DFT results

When CuNiBi2In8 (I4/mmm) is calculated with MACE-MPA-0 (machine-learned potential), the average volume per atom is 27.0 Å³ per atom.
We ran optPBE-vdW on Pd₃Pt₂AuIn₆ (No. 71) and found that its average volume per atom is 18.8 Å³ per atom.
When LiNbIrGa (F-43m) is calculated with PBEsol, the average volume per atom is 14.1 Å³ per atom.
We ran OFR2 on AgAl₃ (No. 11) and found that its average volume per atom is 16.1 Å³ per atom.
When SrZrSb (I4/mmm) is calculated with MACE-MPA-0 (machine-learned potential), the average volume per atom is 29.4 Å³ per atom.
We ran WC on Y₃InN (No. 221) and found that its average volume per atom is 21.5 Å³ per atom.
When Cd4S3Se (R3m) is calculated with r2SCAN, the average volume per atom is 26.2 Å³ per atom.
When Ru₂Cu₂Zn₃Cd (No. 69) (under biaxial strain of +1% in the (001) plane) is calculated with r2SCAN, the average volume per atom is 13.9 Å³ per atom.
We ran HSE06 on CsBr₂ (No. 12) and found that its average volume per atom is 48.3 Å³ per atom.
When Sc2CuAl3 (Cm) is calculated with r2SCAN, the average volume per atom is 17.6 Å³ per atom.
When Sr₂MnO₃ (No. 71) is calculated with PET-OMat-S (machine-learned potential), the average volume per atom is 15.1 Å³ per atom.
When YTeH (No. 187) is calculated with SevenNet-0+D3(BJ) (machine-learned potential), the average volume per atom is 18.6 Å³ per atom.
When Cd₂HgS₃ (No. 156) is calculated with vdW-DF3-opt1, the average volume per atom is 25.2 Å³ per atom.
We ran PBEsol on HfZn (No. 123) and found that its average volume per atom is 17.3 Å³ per atom.
We ran r2SCAN on Sr2CaAl (P4mm) and found that its average volume per atom is 40.0 Å³ per atom.
When CrFe₄Pt (No. 216) is calculated with r²SCAN+rVV10, the average volume per atom is 13.1 Å³ per atom.